crystal & case & functional & remark & result \\
\hline
sapphire (Al2O3) & S_O, charge state 0, C2 symmetry & RPBE at r2SCAN's lattice & - & mean separation of the defect's sulfur atom from 2 neighbouring aluminum atoms 2.087 angstrom \\
amorphous indium-zinc oxide (5:1 In:Zn) & O atom (bonded to 3 In; to 4 In without the defect; 3.64 Å from the defect) at interstitial H (charge +1; as a hydroxyl; nearest metals Zn at 2.3 Å, In at 2.4 Å, In at 2.4 Å, In at 2.6 Å and In at 3.7 Å) & DFT (r2SCAN) & not checked against measurements; a learned potential made the glass; without the cell's charged background, about 0.2 eV higher per unit of positive charge; with the core hole its sign may differ & initial-state ΔBE(O 1s) vs. the O mean in the defect-free film -0.19 eV; O 1s BE shift (initial state only, same atom, defective minus pristine) -0.03 eV \\
β-Si3N4(0001) with 6.0 NH2/nm² and 6.0 NH/nm² & band of the antisymmetric N-H stretch of NH2 bonded to Hf (3 modes per cell) at the reacting site after the step N-HfCl(NH2)2* + NH3 → N-Hf(NH2)3* + HCl (earlier: HfCl4 binds at N-H and loses Cl as HCl, then NH3 replaces the grafted group's Cl with NH2, releasing HCl (twice)), 1.5 nm² supercell & r2SCAN+rVV10 & the product may have lower forms & average length of the bonds undergoing the stretching vibration 1.013 angstrom; Cartesian IFC between the bonded atoms in the bond direction 41.3 eV/Å² \\
rhombohedral TiBaO3 & P_O, under the most favourable growth conditions for the dopant, Δμ_P = -0.36 eV and Δμ_O = -4.17 eV relative to the elemental phases & r2SCAN with HSE06 band edges & an unsure finite-size correction; not checked against measurements & defect formation energy at the valence band maximum (q = +7) -12.65 eV; defect formation energy at the valence band maximum (q = +5) -9.37 eV; defect formation enthalpy with the Fermi energy at midgap 0.52 eV \\
N on O's site near the interface of amorphous HfO2 on amorphous In3GaZn2O8 & 2.6 Å into the amorphous In3GaZn2O8 from interface 1, at a site bonded to 3 In + 1 Zn & hybrid DFT (HSE06) & one site in one model; this method missed its lab check & isotropic HFCC (14N) of the atom with the largest spin population, charge state 0 21.3 MHz \\
otherwise clean Si(001)-2×1, with its top layer of Ge & reaction SbH* → Sb* + H* (decomposition of an adsorbed fragment; the group's H moves to a surface Ge atom that is two bonds from its site) bridging the two atoms of one dimer (Ge and Ge), 2.36 nm² cell & transition-state theory on rev-vdW-DF2//r2SCAN+rVV10 & r2SCAN+rVV10 missed its lab check on barriers; a spin crossing wasn't calculated; the path was followed in a higher electronic state & log₁₀(k/s⁻¹) for barrier crossing at 400 °C 7.8; log₁₀(k/s⁻¹) for barrier crossing at 600 °C 9.0; log₁₀(k/s⁻¹) for barrier crossing at 800 °C 9.7; log₁₀(k/s⁻¹) for barrier crossing at 1000 °C 10.2 \\
interstitial O atom in the vicinity of the a-HfO2/a-Al2O3 interface & charge-dependent bonding (+2: 2 Al + 1 O, -2: 4 Al), 1.8 Å within a-HfO2 from interface 1 & DFT (r2SCAN) & one site in one model; a metastable level in HSE06; the glass itself may hold the carrier; not converged with the cell's size; its depth differs with its charge; the same calculation in HSE06 missed its lab check & -1/-2 CTL referenced to the VBM of amorphous HfO2 0.65 eV \\
wurtzite AlN & (N_i + Ge_Al) complex, q = -2, point group Cs & RPBE at r2SCAN's lattice & - & bond length r(N–Ge) in the defect centre 1.783 angstrom \\
Si(111), with one H on each top Si atom & etch step (*Si)SiBr3 + HF(g) → *SiH + SiBr3F(g) (HF breaking the last Si-Si back bond), 1.15 nm² cell & r2SCAN+rVV10 & - & ZPE(adsorbed reactant state) − ZPE(separated reactants) 0.04 eV; zero-point energy correction to the reaction energy from separated reactants to separated products 0.02 eV \\
additional B atom in a-Ru50Ta50 & in one cell, at the highest saddle of the easiest endless path, with nearby atoms Ru 2.05, Ru 2.07, Ta 2.21, Ta 2.22, Ru 2.50, Ta 2.51, Ta 2.70 Å away, without zero-point energy & RPBE on rescaled r2SCAN geometries & not checked against measurements; one hop may have a higher saddle; an unconverged hop may be higher; a learned potential made the glass & Q_perm per atom, from α-rhombohedral B 0.67 eV; E_a,diff 1.83 eV \\
dissociation of adsorbed MoCl4 into adsorbed MoCl3 and Cl on CO-precovered Mo(110) (10.7 CO per nm²) & 1.12 nm² surface supercell & r2SCAN+rVV10//rev-vdW-DF2 & the same calculation in rev-vdW-DF2 missed its lab check on clean surfaces' barriers; it may split as it lands; a ligand has nearly left the adsorbed molecule; the saddle has no imaginary mode on a rigid slab; the top lies below the separated reactants or products & intrinsic activation energy of the surface step, from the adsorbed reactant -0.35 eV \\
(001) face of bare monoclinic ZrO2 & ordered monolayer of the amine C10H6F17N (R-NH2 → RNH2*, R = 1H,1H,2H,2H-perfluorodecyl), coverage 2.48 molecules nm⁻², 2 per surface cell & rev-vdW-DF2 & this kind of calculation missed its lab check; such changes were mostly too negative; the surface may rebuild to a lower form; includes a rearrangement of the surface & ΔWF upon coating (vacuum-level offset, band bending not included) -0.79 eV \\